Computed values

Q: What does r2SCAN, from the optical spectrum give for La2YO4 in Fd-3m?
A: The plasma energy of the free electrons is 1.70 eV.

Q: What does DD-r2SCANH with spin-orbit coupling give for Na3BiSe3 in Pnma?
A: The excess of the least direct gap over the band gap by DD-r2SCANH is 0.13 eV.

Q: What does GW (G0W0 from r2SCAN) give for zinc-blende GaP in F-43m (start: r²SCAN)?
A: The calculated band gap is 2.41 eV.
Experiment gives it a band gap of 2.2 eV.

Q: What does DFT-r2SCAN give for α-bismuth tetratitanate?
A: The shear modulus is 68 GPa and the Young's modulus is 172 GPa.